Relaxed structures from a DFT study of these cases:
- solid Cr(C13H19)2 (C13H19 has SMILES C=C(C)[CH-]C1=CCC2CC1C2(C)C); molecular crystal
- gaseous Cr(C13H19)2 (C13H19 has SMILES C=C(C)[CH-]C1=CCC2CC1C2(C)C)

They can include metastable forms, forms that only their symmetry keeps from distorting, and reference structures, such as a clean host or a free molecule. Many lattices were held, and may come from another functional.

The crystal (Cr(C13H19)2, net moment 16 μB), relaxed in rev-vdW-DF2 with the lattice free:
{"group": "P2_12_12_1", "cell": {"a": 11.929, "b": 14.749, "c": 24.356}, "sites": [["C", "4a", 0.0097, 0.0755, 0.3739], ["C", "4a", 0.014, 0.3714, 0.3884], ["C", "4a", 0.0159, 0.7381, 0.714], ["C", "4a", 0.0191, 0.0513, 0.577], ["C", "4a", 0.0214, 0.9031, 0.959], ["C", "4a", 0.0261, 0.3188, 0.5673], ["C", "4a", 0.0332, 0.4885, 0.5461], ["C", "4a", 0.0444, 0.9239, 0.3281], ["C", "4a", 0.0629, 0.6731, 0.4028], ["C", "4a", 0.0684, 0.5695, 0.403], ["C", "4a", 0.0696, 0.0165, 0.3379], ["C", "4a", 0.0894, 0.5566, 0.0956], ["C", "4a", 0.0964, 0.6487, 0.7908], ["C", "4a", 0.1052, 0.6099, 0.2438], ["C", "4a", 0.1073, 0.9637, 0.5014], ["C", "4a", 0.1133, 0.3597, 0.4202], ["C", "4a", 0.1181, 0.6838, 0.7329], ["C", "4a", 0.1192, 0.8733, 0.2875], ["C", "4a", 0.1198, 0.8919, 0.9912], ["C", "4a", 0.1251, 0.9602, 0.7873], ["C", "4a", 0.1255, 0.2749, 0.9433], ["C", "4a", 0.1288, 0.0101, 0.5563], ["C", "4a", 0.1395, 0.4689, 0.0947], ["C", "4a", 0.1433, 0.047, 0.0354], ["C", "4a", 0.145, 0.2676, 0.4425], ["C", "4a", 0.1465, 0.6345, 0.067], ["C", "4a", 0.1522, 0.0221, 0.2429], ["C", "4a", 0.158, 0.6154, 0.6868], ["C", "4a", 0.1597, 0.7162, 0.4351], ["C", "4a", 0.1602, 0.5292, 0.4307], ["C", "4a", 0.1622, 0.0567, 0.303], ["C", "4a", 0.1663, 0.6676, 0.4914], ["C", "4a", 0.1694, 0.3114, 0.2494], ["C", "4a", 0.1715, 0.4144, 0.243], ["C", "4a", 0.1748, 0.9553, 0.0262], ["C", "4a", 0.1809, 0.4343, 0.4367], ["C", "4a", 0.193, 0.9569, 0.6024], ["C", "4a", 0.2011, 0.3526, 0.8606], ["C", "4a", 0.2061, 0.048, 0.8646], ["C", "4a", 0.2073, 0.6204, 0.2142], ["C", "4a", 0.2104, 0.9346, 0.2635], ["C", "4a", 0.2115, 0.0999, 0.0779], ["C", "4a", 0.2202, 0.4538, 0.7023], ["C", "4a", 0.2248, 0.6956, 0.6614], ["C", "4a", 0.2249, 0.3287, 0.9204], ["C", "4a", 0.229, 0.0798, 0.5609], ["C", "4a", 0.2312, 0.7341, 0.7204], ["C", "4a", 0.2315, 0.0062, 0.8088], ["C", "4a", 0.2368, 0.594, 0.4613], ["C", "4a", 0.2374, 0.5479, 0.713], ["C", "4a", 0.2377, 0.7115, 0.1903], ["C", "4a", 0.2426, 0.0488, 0.6213], ["Cr", "4a", 0.007, 0.4617, 0.4593], ["Cr", "4a", 0.1092, 0.5086, 0.1794], ["H", "4a", 0.0008, 0.7564, 0.9537], ["H", "4a", 0.0011, 0.295, 0.7577], ["H", "4a", 0.0027, 0.8146, 0.8896], ["H", "4a", 0.0129, 0.8809, 0.3611], ["H", "4a", 0.0136, 0.4152, 0.3522], ["H", "4a", 0.0151, 0.0497, 0.945], ["H", "4a", 0.0156, 0.5979, 0.9541], ["H", "4a", 0.0172, 0.1981, 0.08], ["H", "4a", 0.02, 0.6063, 0.7914], ["H", "4a", 0.0252, 0.7665, 0.6725], ["H", "4a", 0.0284, 0.0896, 0.6154], ["H", "4a", 0.0328, 0.5383, 0.3663], ["H", "4a", 0.0343, 0.1469, 0.3715], ["H", "4a", 0.038, 0.9144, 0.5052], ["H", "4a", 0.0406, 0.8122, 0.1157], ["H", "4a", 0.0441, 0.4978, 0.9159], ["H", "4a", 0.0469, 0.3136, 0.9383], ["H", "4a", 0.0477, 0.6679, 0.2432], ["H", "4a", 0.0552, 0.0092, 0.786], ["H", "4a", 0.0592, 0.1943, 0.7862], ["H", "4a", 0.0648, 0.6965, 0.3596], ["H", "4a", 0.0668, 0.0145, 0.2266], ["H", "4a", 0.0698, 0.844, 0.2533], ["H", "4a", 0.0706, 0.2262, 0.4517], ["H", "4a", 0.082, 0.7062, 0.819], ["H", "4a", 0.0821, 0.0139, 0.4702], ["H", "4a", 0.0866, 0.6455, 0.5096], ["H", "4a", 0.0895, 0.4081, 0.0873], ["H", "4a", 0.0907, 0.2819, 0.2332], ["H", "4a", 0.0936, 0.5817, 0.6615], ["H", "4a", 0.0999, 0.9043, 0.8149], ["H", "4a", 0.1019, 0.5711, 0.2819], ["H", "4a", 0.1124, 0.0887, 0.0016], ["H", "4a", 0.1128, 0.6411, 0.0249], ["H", "4a", 0.1156, 0.2106, 0.9206], ["H", "4a", 0.116, 0.4882, 0.5655], ["H", "4a", 0.1182, 0.3197, 0.5683], ["H", "4a", 0.1199, 0.3881, 0.8567], ["H", "4a", 0.1331, 0.0938, 0.8613], ["H", "4a", 0.134, 0.2584, 0.9872], ["H", "4a", 0.1344, 0.7, 0.0878], ["H", "4a", 0.1347, 0.932, 0.7458], ["H", "4a", 0.1382, 0.4503, 0.2787], ["H", "4a", 0.1421, 0.9171, 0.6317], ["H", "4a", 0.1499, 0.8221, 0.9952], ["H", "4a", 0.1501, 0.4387, 0.6746], ["H", "4a", 0.1551, 0.791, 0.4341], ["H", "4a", 0.1577, 0.8147, 0.3088], ["H", "4a", 0.1582, 0.1251, 0.1118], ["H", "4a", 0.1624, 0.7517, 0.1807], ["H", "4a", 0.1654, 0.6076, 0.8075], ["H", "4a", 0.1703, 0.2952, 0.2938], ["H", "4a", 0.1716, 0.9515, 0.1377], ["H", "4a", 0.1726, 0.1301, 0.3103], ["H", "4a", 0.1735, 0.7367, 0.6334], ["H", "4a", 0.181, 0.9277, 0.4854], ["H", "4a", 0.1846, 0.9947, 0.8946], ["H", "4a", 0.1873, 0.0861, 0.6494], ["H", "4a", 0.1952, 0.2299, 0.4118], ["H", "4a", 0.1952, 0.3213, 0.1415], ["H", "4a", 0.1955, 0.273, 0.4801], ["H", "4a", 0.1956, 0.2902, 0.8357], ["H", "4a", 0.1978, 0.4421, 0.9845], ["H", "4a", 0.203, 0.0615, 0.2139], ["H", "4a", 0.2099, 0.2939, 0.6533], ["H", "4a", 0.2111, 0.1519, 0.5525], ["H", "4a", 0.2143, 0.2498, 0.7212], ["H", "4a", 0.2153, 0.7045, 0.5223], ["H", "4a", 0.2233, 0.913, 0.3814], ["H", "4a", 0.2239, 0.4646, 0.0773], ["H", "4a", 0.2325, 0.8081, 0.7261], ["H", "4a", 0.2341, 0.1025, 0.7352], ["H", "4a", 0.2344, 0.604, 0.3423], ["H", "4a", 0.2368, 0.6213, 0.063], ["H", "4a", 0.2467, 0.161, 0.058], ["H", "4a", 0.2495, 0.5821, 0.9643]]}

A free molecule (26 C, 1 Cr and 38 H atoms, net moment 2 μB), relaxed in rev-vdW-DF2:
65
pbc="F F F"
H -5.102 1.847 -1.984
H -4.368 3.113 -2.995
H -4.897 1.582 -3.73
H -2.651 1.292 -4.757
H -1.159 1.364 -3.785
H -2.132 2.83 -4.032
H 1.287 -4.729 2.702
H 0.448 -3.157 2.713
H 1.909 -3.393 3.696
H 4.153 -3.656 2.671
H 4.387 -3.648 0.908
H 3.539 -5.003 1.685
H 2.725 3.135 1.068
H 1.242 4.125 0.942
H 2.479 4.185 -0.337
H -0.181 3.275 2.763
H 1.474 2.715 3.146
H 0.124 2.373 4.257
H -2.774 0.011 0.161
H -4.279 0.809 -0.399
H 2.253 -1.324 -0.946
H 3.688 -2.299 -0.492
H -1.47 -0.986 -3.185
H -1.751 -1.652 -1.576
H -0.35 -3.599 0.444
H 0.027 -2.691 -1.019
H -3.874 -0.687 -2.478
H 1.932 -4.206 -0.447
H -2.684 2.792 -0.785
H 3.343 -1.132 1.777
H 3.053 1.155 -0.249
H 1.985 0.753 -1.675
H -1.703 -0.04 2.101
H -1.89 1.773 1.999
H 0.363 0.044 -2.119
H -0.928 -1.467 1.268
H -0.58 3.401 -0.29
H 2.151 0.556 2.655
C -4.429 2.024 -2.835
C -2.188 1.741 -3.862
C 1.435 -3.636 2.729
C 3.68 -3.91 1.707
C 1.962 3.518 0.374
C 0.408 2.45 3.193
C -3.242 0.566 -0.662
C 2.656 -2.04 -0.219
C -1.706 -0.704 -2.142
C 0.311 -2.809 0.042
C -3.081 -0.03 -2.081
C 1.773 -3.267 0.111
C -2.456 1.796 -1.199
C 2.511 -1.658 1.282
C -3.029 1.439 -2.628
C 2.33 -3.201 1.575
C 2.053 1.22 -0.692
C -1.203 0.921 1.972
C -0.593 0.206 -1.622
C 0.07 -1.525 0.833
C -0.083 2.505 -0.679
C 1.166 0.223 2.309
C 1.305 2.392 -0.386
C 0.099 1.145 2.5
C -0.967 1.509 -1.198
C 1.182 -0.969 1.521
Cr 0.251 0.633 0.379
